First-principles data

compound	symmetry	functional	remark	result
cubic calcium scandium germanate	Ia-3d	r²SCAN	-	average Bader volume of Ca 11.5 Å³; average Bader volume of Sc 8.2 Å³; average Bader volume of Ge 7.9 Å³; average Bader volume of O 14.2 Å³
cubic zirconium iridium nitride Zr4Ir2N	Fd-3m	r²SCAN	-	optical dielectric constant (real part, 633 nm) 5.2; dielectric loss factor ε″ at 633 nm wavelength 18
monoclinic barium cadmium plutonium oxide BaCdPuO5	C2/c	r²SCAN	-	hole effective mass along a direction 5° from [101] 13 m0; hole effective mass along b 23 m0
orthorhombic calcium manganese arsenide Ca2MnAs2	Ibam	r²SCAN	-	shear modulus of elasticity 27.1 GPa; tensile modulus 69.7 GPa; Poisson ratio 0.29; crystal density 3.94 g/cm3; bulk modulus 53.9 GPa; elastic anisotropy index Aᵁ 1.3
MgPd6Au2	C2/m	r²SCAN	-	N_4d(EF) of Pd in states/(eV·Pd atom) 1.03; N_5d(EF) of Au in states/(eV·Au atom) 0.22
orthorhombic LuScS2Cl2	Pmm2	r²SCAN+rVV10	-	average Bader volume of Lu 13.3 Å³; average Bader volume of Sc 10.1 Å³; average Bader volume of S 28.9 Å³; average Bader volume of Cl 31.4 Å³
Cr5B2As	I4/mcm	r²SCAN	-	average net Bader charge per Cr atom 0.72 e; average net Bader charge per B atom -1.14 e; average net Bader charge per As atom -1.31 e
monoclinic FrAg(NO3)2	C2/m	HSE	-	calculated minimum vertical gap between the valence and conduction bands 4.55 eV; calculated E_gap with SO coupling 4.51 eV; calculated SOC-corrected minimum direct gap 4.51 eV
trigonal La3Sb2S	P-3m1	r²SCAN+rVV10	-	K0 65 GPa
CaZn3In	Cmme	r²SCAN	-	magnitude of the In quadrupole coupling constant 101 MHz; highest nuclear quadrupole resonance frequency of indium 16.5 MHz
rhombohedral intermetallic Y4MgRu2Zn	R-3m	r²SCAN	-	heat of formation -0.3 eV atom⁻¹
tetragonal intermetallic Mg3Ni4Al	P4/mmm	r²SCAN	-	optical dielectric constant (real part, 633 nm) -5.4; dielectric loss factor ε″ at 633 nm wavelength 11
monoclinic intermetallic LaY3Co	C2/m	r²SCAN	-	V/N 30 Å³ per atom
monoclinic copper palladium fluoride CuPdF4	P21/c	r²SCAN	-	hole effective mass parallel to the layers 12 m0; mdh* 6.1 m0; effective DOS Nv (T = 300 K) 3.8e+20 cm⁻³; valence-band separation Ev1 − Ev2 within the VBM spin channel 0.00 eV; energy distance to the opposite-spin VBM 0.03 eV
Li2SmSbSe4	P2/m	r²SCAN shifted to the HSE06 gap	4f levels left out	calculated E_onset − Eg 0.66 eV; absorption threshold for vertical transitions at α = 10 μm⁻¹ 2.68 eV; absorption coefficient at 589 nm from direct transitions 0.42 per μm; limiting efficiency of a 0.5-micrometre-thick solar cell based on the direct absorption spectrum 12.2 %
orthorhombic barium uranium copper arsenide BaUCuAs3	Cmcm	r²SCAN+rVV10	-	heat of formation -0.9 eV atom⁻¹
orthorhombic intermetallic Y3NiAl	Pnma	r²SCAN	-	450 nm reflectance 54 %; 550 nm reflectance 55 %; 633 nm reflectance 54 %; 650 nm reflectance 54 %
Ho3ScO6	R-3	r²SCAN	-	elastic constant C11 278 GPa; elastic constant C12 102 GPa; elastic constant C13 126 GPa; elastic constant C33 218 GPa; elastic constant C44 68.0 GPa; elastic constant C14 -3.6 GPa
hexagonal intermetallic YScAl6	P-6m2	r²SCAN	-	V/N 18 Å³ per atom
monoclinic lanthanum bismuth sulfide LaBiS3	P21/m	r²SCAN+rVV10 shifted to the HSE06 gap	-	RI (long-wavelength limit) 3.05; high-frequency dielectric constant 9.27; index of refraction at 589 nm 3.48; long-wavelength birefringence 0.043; Δn(589 nm) 0.123; absorption threshold for vertical transitions at α = 1 μm⁻¹ 2.27 eV
tetragonal radium americium tantalum oxide Ra2AmTaO6	I4/m	r²SCAN	-	energy above the hull (EAH) 0.0 meV/atom; cohesive energy Ec 6.22 eV atom⁻¹; crystal density 9.93 g/cm3; formation energy with SOC -3.218 eV atom⁻¹
cubic intermetallic ZrRhCuSn	F-43m	r²SCAN	-	threshold photon energy ħω_ib for interband absorption 0.98 eV; percentage of solar radiation absorbed by an opaque slab 47 %; visible light transmittance of a 10 nm film 23 %; average interband ε₂ between 800 and 2500 nm 18
hexagonal scandium bismuth arsenide Sc6Bi2As	P-62m	r²SCAN	-	net magnetization 0.0 μ_B/atom
tetragonal intermetallic Sc4NbRh5	P4/mmm	r²SCAN	-	3d-projected electron count per Sc site in the occupied bands 1.8; barycentre of the filled part of the Sc 3d band referenced to the Fermi energy -2.76 eV; 4d-projected electron count per Nb site in the occupied bands 4.1; barycentre of the filled part of the Nb 4d band referenced to the Fermi energy -2.90 eV; 4d-projected electron count per Rh site in the occupied bands 8.4; barycentre of the filled part of the Rh 4d band referenced to the Fermi energy -3.04 eV